How well do first-principles methods describe Mg2MnO2(BO3) (Pbam)?

Density: expt.: 3.84 g/cm³ (fredrikssonite, measured specific gravity, natural mineral); 3.8 g/cm³ (fredrikssonite) | calculated: r2SCAN+U 3.78 g/cm³